At the RPBE//rev-vdW-DF2 level, the elementary step *Ti(NH) → *TiN + *H over N/Ti-terminated TiN(100) (remark: this method puts whole depositions too far uphill) shows a reaction energy at infinite separation of the adsorbed species of 0.54 eV.